DFT results

Within r2SCAN with HSE06 band edges, substitutional holmium on the palladium site in PdSe (P4_2/mbc) (Wyckoff position 8g (0.11, 0.61, 0.25), chemical potential limit giving the lowest defect formation energy) (remark: further charges may be stable) is found to have a formation energy with Fermi level at valence band top (charge +1) of 0.19 eV and a formation energy with Fermi level at valence band top (charge 0) of 1.09 eV.